Computed values

Q: What does PBEsol give for Au1 Co6 In4 Pd1 (P3m1)?
A: The density of states within about 0.4 eV of the Fermi level is 1.212 states/eV per atom, the spin polarisation near the Fermi level is -64.30 % and the largest spin moment on one atom is 1.798 μB.

Q: What does HSE06 give for Bi1 O6 Sb1 Sr2 (R-3) (under 12 GPa)?
A: The lattice constant a is 5.877 Å, the lattice constant c is 13.73 Å, the density is 7.301 g/cm³, the mean distance to the nearest neighbour is 2.085 Å, the shortest distance from Sb to its first shell of neighbours is 1.961 Å and the longest distance from Sb to its first shell of neighbours is 1.961 Å.